Simulation summary

[rev-vdW-DF2] PtPdSTe in R3m: density of electronic states g(E) within roughly 0.4 eV on either side of the Fermi level = 0.555 states/eV per atom
[GFN1-xTB (tight binding)] NbSSe in R3m, phosphorus incorporated on the sulfur sublattice (P_{S}), 25% P (remark: doubtful: it relaxed to a cell whose proportions differ from the given one's by over 8%): density of electronic states g(E) within roughly 0.4 eV on either side of the Fermi level = 0.935 states/eV per atom
[LDA] RuTiO4 in Cmmm: density of electronic states g(E) within roughly 0.4 eV on either side of the Fermi level = 0.618 states/eV per atom, near-EF spin polarization = -21.95 %, largest atomic spin magnetic moment = 0.659 μ_B
[revTPSS] Al4NiCoRu2 in Cmmm, iridium incorporated on the ruthenium sublattice (Ir_{Ru}), 25% Ir: density of electronic states g(E) within roughly 0.4 eV on either side of the Fermi level = 0.414 states/eV per atom
[PBEsol] PtNi7 in C2/m, Pd substituting for Ni (site 4 of 4), 14.3% Pd: density of electronic states g(E) within roughly 0.4 eV on either side of the Fermi level = 1.479 states/eV per atom, near-EF spin polarization = -58.62 %, net spin magnetization integrated over the cell = 4.722 μ_B, largest atomic spin magnetic moment = 0.784 μ_B
[PBEsol] GaIn2Se4, neutral selenium vacancy (V_{Se}) (next to 1 Ga) in a sheet, 28-atom cell: density of electronic states g(E) within roughly 0.4 eV on either side of the Fermi level = 0.210 states/eV per atom
[PBE] AlTi in P-6m2, zirconium incorporated on the titanium sublattice (Zr_{Ti}), 1 in 18: density of electronic states g(E) within roughly 0.4 eV on either side of the Fermi level = 1.062 states/eV per atom
[PBE] GaRu3 in P63/mmc, silicon incorporated on the gallium sublattice (Si_{Ga}), 1 in 6: density of electronic states g(E) within roughly 0.4 eV on either side of the Fermi level = 1.308 states/eV per atom, near-EF spin polarization = 1.80 %, net spin magnetization integrated over the cell = 3.29 μ_B, largest atomic spin magnetic moment = 0.225 μ_B
[PBE] AlInNSb in R3m (remark: doubtful): density of electronic states g(E) within roughly 0.4 eV on either side of the Fermi level = 0.246 states/eV per atom
[PBEsol] Mg2Li in P-3m1, silver incorporated on the magnesium sublattice (Ag_{Mg}) (next to 12 Mg), 1 in 16: density of electronic states g(E) within roughly 0.4 eV on either side of the Fermi level = 0.441 states/eV per atom
[PBEsol] Ti5CN4 in I4/m, manganese incorporated on the titanium sublattice (Mn_{Ti}) (next to 2 C and 4 N), 20% Mn: density of electronic states g(E) within roughly 0.4 eV on either side of the Fermi level = 0.486 states/eV per atom, near-EF spin polarization = 14.07 %, net spin magnetization integrated over the cell = 3.095 μ_B, largest atomic spin magnetic moment = 2.706 μ_B
[r2SCAN+rVV10] NbSn2TiS8 in P3m1, arsenic incorporated on the sulfur sublattice (As_{S}) (site 2 of 8), 12.5% As: density of electronic states g(E) within roughly 0.4 eV on either side of the Fermi level = 0.315 states/eV per atom
[PBEsol] SnCd2Se3 in P-3m1 (remark: doubtful): density of electronic states g(E) within roughly 0.4 eV on either side of the Fermi level = 0.097 states/eV per atom
[PW91] TiSiGe in Fdd2: density of electronic states g(E) within roughly 0.4 eV on either side of the Fermi level = 0.371 states/eV per atom
[r2SCAN] WC-type MoN in P-6m2: density of electronic states g(E) within roughly 0.4 eV on either side of the Fermi level = 0.541 states/eV per atom
[r2SCAN+rVV10] TaMoS3Se in P3m1, P substituting for S (site 1 of 3), 1 in 12: density of electronic states g(E) within roughly 0.4 eV on either side of the Fermi level = 0.342 states/eV per atom